Computed values

Crystal & Space group & Functional & Convex hull distance ΔE_hull [meV/atom] & Energy of cohesion [eV atom⁻¹] & ρ [g/cm^3] & SOC-corrected formation energy [eV atom⁻¹] \\
\hline
TaAm2AlO6 & I4/m & r2SCAN & 0.0 & 6.50 & 11.09 & -3.147 \\